formula; symmetry; case; theory; remark; total formation energy of the relaxed defects left by a recoil of 39.1 eV [eV]; total formation energy of the relaxed defects left by a recoil of 42.8 eV [eV]
cubic gallium phosphide; F-43m, no. 216; primary P recoil, PKA coordinated by 4 Ga, 144-atom supercell, 0 K, recoil direction [0.32 -0.48 1], 26° from the direction to a bonded neighbor, impact parameter 1.0 Å with the Ga atom 2.1 Å ahead; r2SCAN molecular dynamics; not checked against measurements; 5.31; 6.43